crystal & system & functional & remark & log10 of the first-order rate constant in s⁻¹ for barrier crossing from the adsorbed state at 800 °C & log10 of the first-order rate constant in s⁻¹ for barrier crossing from the adsorbed state at 1000 °C \\
\hline
Cl-terminated Si(111) & reaction P(SiH3)3(g) + Cl* → P(SiH3)2* + SiH3Cl(g) (exchange with a surface group; the two bonds swap partners) at a surface Si atom, cell area 1.15 nm² & transition-state theory on HSE06-D3(BJ)//r2SCAN+rVV10 with a ωB97M-V cluster correction & not checked against measurements & -6.2 & -3.9 \\